formula; symmetry; theory; result; measured
Ca2YBiO6; R3; r²SCAN; "rate of change of the band gap with pressure 52.3 meV/GPa; calculated hydrostatic deformation potential of the gap (dE_g/dlnV) -6.59 eV; calculated V(∂Eg^dir/∂V) -7.05 eV; bulk modulus 126 GPa"; -
Pt2As2O7; Fd-3m; r²SCAN; "rate of change of the band gap with pressure 0.2 meV/GPa; calculated hydrostatic deformation potential of the gap (dE_g/dlnV) -0.03 eV; calculated V(∂Eg^dir/∂V) 0.16 eV; bulk modulus 208 GPa"; -
Pb3ZrTi2O9; Pmm2; r²SCAN; "rate of change of the band gap with pressure -17.1 meV/GPa; calculated hydrostatic deformation potential of the gap (dE_g/dlnV) 1.21 eV; calculated V(∂Eg^dir/∂V) 0.78 eV; bulk modulus 71.1 GPa"; -
CsGa2P5O16; Pc; r²SCAN; "rate of change of the band gap with pressure 93.0 meV/GPa; calculated hydrostatic deformation potential of the gap (dE_g/dlnV) -5.58 eV; calculated V(∂Eg^dir/∂V) -5.58 eV; bulk modulus 60.0 GPa"; -
zeta-V2O5; -; r²SCAN; "rate of change of the band gap with pressure -48.2 meV/GPa; calculated hydrostatic deformation potential of the gap (dE_g/dlnV) 2.37 eV; calculated V(∂Eg^dir/∂V) 1.85 eV; bulk modulus 49.1 GPa"; V2O5 (Pmmn): bulk modulus 50 GPa
Cs2Pd3S4; Fmmm; r2SCAN+rVV10; "rate of change of the band gap with pressure -23.9 meV/GPa; calculated hydrostatic deformation potential of the gap (dE_g/dlnV) 0.62 eV; calculated V(∂Eg^dir/∂V) 0.79 eV; bulk modulus 25.9 GPa"; -
C18H14N4; P-1; r2SCAN+rVV10; "rate of change of the band gap with pressure -124 meV/GPa; calculated hydrostatic deformation potential of the gap (dE_g/dlnV) 1.47 eV; calculated V(∂Eg^dir/∂V) 1.14 eV; bulk modulus 11.8 GPa"; -
Sr2ZrVO6; P21/c; r2SCAN+U; "rate of change of the band gap with pressure -12.3 meV/GPa; calculated hydrostatic deformation potential of the gap (dE_g/dlnV) 2.12 eV; normalized volume derivative of the magnetic moment, (V/M)(dM/dV) 0.43; bulk modulus 172 GPa"; -
(NH4)3Ga2(PO4)3; C2/c; r²SCAN; "rate of change of the band gap with pressure 76.2 meV/GPa; calculated hydrostatic deformation potential of the gap (dE_g/dlnV) -4.96 eV; calculated V(∂Eg^dir/∂V) -4.96 eV; bulk modulus 65.1 GPa"; -
Gd3Cu3Sb4; I-43d; r²SCAN; "rate of change of the band gap with pressure -2.4 meV/GPa; calculated hydrostatic deformation potential of the gap (dE_g/dlnV) 0.20 eV; calculated V(∂Eg^dir/∂V) -0.58 eV; normalized volume derivative of the magnetic moment, (V/M)(dM/dV) 0.02; bulk modulus 80.2 GPa"; -
SrMg2(PO4)2; P-3; r²SCAN; "rate of change of the band gap with pressure 49.3 meV/GPa; calculated hydrostatic deformation potential of the gap (dE_g/dlnV) -4.02 eV; calculated V(∂Eg^dir/∂V) -4.02 eV; bulk modulus 81.5 GPa"; -
Gd3Al5O12; Ia-3d; r²SCAN; "rate of change of the band gap with pressure 0.9 meV/GPa; calculated hydrostatic deformation potential of the gap (dE_g/dlnV) -0.17 eV; calculated V(∂Eg^dir/∂V) -0.17 eV; normalized volume derivative of the magnetic moment, (V/M)(dM/dV) 0.02; bulk modulus 185 GPa"; -
CuInSe2; I-42m; r2SCAN+rVV10; "rate of change of the band gap with pressure 34.7 meV/GPa; calculated hydrostatic deformation potential of the gap (dE_g/dlnV) -0.93 eV; calculated V(∂Eg^dir/∂V) -3.16 eV; bulk modulus 26.7 GPa"; CuInSe2 (I-42d): pressure slope of the gap 28 meV/GPa, bulk modulus 75 GPa
In(SH)S; Pmn21; r²SCAN; "rate of change of the band gap with pressure 108 meV/GPa; calculated hydrostatic deformation potential of the gap (dE_g/dlnV) -5.60 eV; calculated V(∂Eg^dir/∂V) -4.45 eV; bulk modulus 51.7 GPa"; -
C38H24Co2N6O10; P-1; r2SCAN+rVV10; "rate of change of the band gap with pressure -24.8 meV/GPa; calculated hydrostatic deformation potential of the gap (dE_g/dlnV) 0.42 eV; calculated V(∂Eg^dir/∂V) 0.09 eV; normalized volume derivative of the magnetic moment, (V/M)(dM/dV) 0.00; bulk modulus 16.8 GPa"; -
C12H8Br2O; Ccc2; r2SCAN+rVV10; "rate of change of the band gap with pressure -143 meV/GPa; calculated hydrostatic deformation potential of the gap (dE_g/dlnV) 1.45 eV; calculated V(∂Eg^dir/∂V) 1.43 eV; bulk modulus 10.2 GPa"; -